Computed values

According to r²SCAN+rVV10, the reaction OH* + aniline → NHPh* + H2O on methylated amorphous SiO2 as a model for SiOCH, with 2.8 Si–CH3 nm⁻² and 1.4 OH nm⁻² (in-plane cell area 1.45 nm²) (remark: not checked against measurements; one patch of a glass that a learned potential made; the slab may have a lower form) has a reaction energy (from the separated reactants to the adsorbed products) of -0.21 eV, a reaction energy (from the separated reactants to the separated products) of 0.24 eV and a desorption energy of the gaseous product of 0.45 eV.